1. zinc-blende InP [F-43m], Cr on In's site, net spin 2 μB at charge +1 and 3 μB at charge 0: HSE06 hybrid DFT (remark: may be a broken-symmetry spin state; such barriers missed their lab check, and real ones can be far lower) electron capture barrier from Marcus theory (initial charge state +1) 1.18 eV, classical h⁺ capture barrier (CCD curve crossing, q_initial = 0) 0.00 eV, Marcus barrier for hole capture in charge state 0 0.00 eV
2. bilayer of GaSe-type GaInS2 (S-In-Ga-S from the bottom) on SnS2 in AbC CaaC stacking, sites lettered from the bottom, anions in capitals, strained to a common lattice: HSE06-D3(BJ) on r2SCAN+rVV10 geometries (remark: not checked against measurements) electrostatic potential difference (vacuum above minus vacuum below) 434.0 mV
3. 4H-SiC [P63mc], F on C's site next to Sc on Si's site, 4H polytype, charge +1, spin 1/2, on the hexagonal site of C and the quasi-cubic site of Si, about Cs symmetry, nucleus: Sc with 4 C at 2.08 to 2.94 Å and 1 F at 2.12 Å, part of the defect, 3.0 Å from the atom with the most spin: HSE06 hybrid DFT (remark: transition-metal guests' couplings missed their lab check) isotropic component of the ⁴⁵Sc hyperfine interaction 62.9 MHz, b(⁴⁵Sc) (where A_∥ = a + 2b) 11.6 MHz
4. the gas-phase ligand exchange SiHCl3 + Si(CH3)3(N(CH3)2) → SiHCl2N(CH3)2 + SiCl(CH3)3: ωB97M-V//ωB97X-D3(BJ) (remark: not checked against measurements; part of the path wasn't followed, so the barrier may be higher) enthalpy barrier at 298 K with respect to the free reactants on the singlet potential energy surface 82.6 kJ/mol
5. amorphous ternary oxide containing indium and zinc in a mole ratio of 2 to 1, O atom (bonded to 3 In and 1 Zn; 2.97 Å from the defect) at an O vacancy holding one H (charge -1; as H on metal; the missing O was bonded to 4 In; nearest metals In at 1.7 Å, In at 2.4 Å, In at 2.5 Å, In at 2.5 Å and Zn at 2.8 Å): LAK on r2SCAN geometries (remark: such values missed their lab check; a learned potential made the glass; it may ionize in a larger cell; metals trap two of the electrons, and in HSE06 such forms are almost never as stable as charge +1; includes a lasting rearrangement of the glass) ¹⁷O quadrupolar coupling constant C_Q 1.67 MHz
6. amorphous ternary oxide containing indium and gallium in a mole ratio of 2 to 1, H on metal at interstitial H (charge -1): r2SCAN meta-GGA (remark: such values missed their lab check, which had only other elements; a learned potential made the glass; some sites aren't minima in HSE06; some sites include a lasting rearrangement of the glass; most sites probably have a lower form) avg. absolute ²H QCC (C_Q, 32 sites) 0.059 MHz, minimum magnitude of the ²H quadrupolar coupling constant C_Q over 32 sites 0.034 MHz, maximum magnitude of the ²H quadrupolar coupling constant C_Q over 32 sites 0.095 MHz, site-to-site variation in the absolute ²H quadrupole coupling constant C_Q (1σ, 32 sites) 0.016 MHz, average absolute quadrupolar coupling constant C_Q of H-2, 3 sites bonded to 1 Ga 0.078 MHz, average absolute quadrupolar coupling constant C_Q of H-2, 4 sites bonded to 1 In 0.054 MHz
7. the reaction SiHBr3* → SiHBr2* + Br* on Si-terminated HfSi(210) (axes b < c < a): harmonic transition-state theory on rev-vdW-DF2 (remark: this method missed its lab check on barriers; the barrier may be too low, as DFT didn't follow the whole path; it probably has a faster way to split) log₁₀ of the forward rate constant k_f (s⁻¹) at 200 °C 11.5, log₁₀ of the forward rate constant k_f (s⁻¹) at 300 °C 11.7, log₁₀ of the forward rate constant k_f (s⁻¹) at 400 °C 11.8, log10 k_b (s⁻¹ per site, unit coverages) at 300 °C 3.0, log10 of the fraction of gas-phase collisions with the surface that lead to reaction at 300 °C 0.0
8. W substituting for Al at the (112)[1-10] symmetric tilt grain boundary in θ-CuAl2, 1.21 solute atoms per nm²: DFT (PBEsol) (remark: not checked against measurements; may include another fault beside the boundary; a lower structure may exist) E_seg at the most stable site vs. the same site type in bulk CuAl2 (negative if bound) -0.65 eV
9. amorphous Si3N4 with 4.3 NH2 and 4.3 NH per nm², etch step (*N)Si(OH)3 + H2O(g) → *NH + Si(OH)4(g) (H2O breaking the last Si-N back bond, with a neighbouring group of the surface as the proton's relay; once the site has reacted with 2 H2O), at the Si that starts bonded to O at 1.62, O at 1.64, O at 1.64 and N at 1.75 Å, whose 1.75 Å bond breaks, 1.16 nm² cell: HSE06-D3(BJ)//r2SCAN+rVV10 (remark: its edge-sharing tetrahedra may be unusually reactive; one patch of a glass that a learned potential made; one site of one small amorphous model; the surface is metastable, as it has a lower form) theoretical thin-slab band gap including surface states after the reaction step and removal of any gaseous product 4.46 eV, vacuum-referenced energy of the slab's highest occupied state after reaction and desorption of any volatile product -5.30 eV, slab LUMO energy vs. vacuum after reaction, with any gas-phase product removed -0.84 eV
10. amorphous In2O3 (a-In2O3), O atom (bonded to 3 In; 2.65 Å from the defect) at an O vacancy with one H 3.8 Å away (charge -1; as H on metal; the missing O was bonded to 3 In; the metals nearest to the vacant site are In at 1.8 Å, In at 1.9 Å, In at 2.2 Å, In at 3.5 Å and In at 3.5 Å): HSE06 on r2SCAN geometries (remark: such values missed their lab check; a learned potential made the glass; it may ionize in a larger cell; metals trap two of the electrons, and in HSE06 such forms are almost never as stable as charge +1) ¹⁷O quadrupolar coupling constant C_Q 4.03 MHz
11. a bilayer of SnSSe (Se-Sn-S from the bottom) on SnSe2 in AbC BaC stacking, sites lettered from the bottom, anions in capitals, strained to a common lattice: DFT-LDA (remark: not checked against measurements) VBM energy with the top-side vacuum level set to zero -6.304 eV, vacuum-aligned CBM (top-side vacuum reference) -5.823 eV
12. zinc-blende gallium(III) antimonide [F-43m, #216], interstitial hydrogen complexed with silicon at the antimony position, charge 0, C3v symmetry, atom: the defect's Si, with 1 H and 3 Ga as neighbours: r2SCAN meta-GGA ω_E (stiffest axis, all other atoms clamped) 366 cm-1, single-atom vibrational frequency along the axis of intermediate stiffness with all other atoms frozen 335 cm-1, single-atom vibrational frequency in the softest direction with all other atoms frozen 335 cm-1
13. GaN(0001), with three Cl for every four top Ga atoms, ligand transfer Cl* + Zn(C2H5)2 → C2H5* + ZnCl(C2H5), which hands C2H5 to a top Ga atom (originally bonded to 3 N and 2 Cl), 1.05 nm² cell: rev-vdW-DF2//r2SCAN+rVV10 (remark: not checked against measurements; the polar slab has an unscreened field) E_ads before reaction (negative = bound) -0.22 eV, ΔE_rxn (separated reactants → adsorbed products, before desorption) -0.41 eV
14. titanium monosilicide [Pnma, #62], vacancy-mediated calcium diffusion, on Si's site, paired with a vacancy of Si, axes b < c < a: r2SCAN meta-GGA (remark: in the lowest pair an atom of Ti has filled the Si vacancy and left its own site empty) Bader charge of Ca in the lowest-energy configuration 1.13 e, Ca magnetic moment in the lowest-energy configuration 0.02 μB, ΔV_rel (ground state) 8.6 Å^3, d_min(Ca-Ti) in the lowest-energy configuration 2.68 Å, d_min(Ca-Si) in the lowest-energy configuration 2.92 Å
15. amorphous ternary oxide containing gallium and zinc in a mole ratio of 1 to 1, O atom (bonded to 3 Ga; 2.94 Å from the defect) at interstitial H (charge +1; as a hydroxyl; nearest metals Zn at 2.3 Å, Ga at 2.6 Å, Ga at 2.6 Å, Zn at 2.6 Å and Zn at 2.7 Å): HSE06 on r2SCAN geometries (remark: such values missed their lab check; a learned potential made the glass) ¹⁷O quadrupolar coupling constant C_Q 5.70 MHz
16. zircon-type ZrSiO4, migration of the nickel interstitial, path: the lowest for long-range travel along one line, charge +2: DFT (PBEsol) (remark: the supercell may bias an open shell's anisotropy; not checked against measurements) lowest principal component of the activation elastic dipole tensor, transition state minus the orientation average of the ground state (positive if the crystal expands) -0.9 eV, ΔP_2 (ΔP_1 ≤ ΔP_2 ≤ ΔP_3), principal values of the saddle-point elastic dipole minus the orientation-averaged ground-state dipole, positive = expansive 2.7 eV, largest principal value of the saddle-point elastic dipole tensor relative to the orientationally averaged ground-state dipole tensor (positive for lattice expansion) 5.8 eV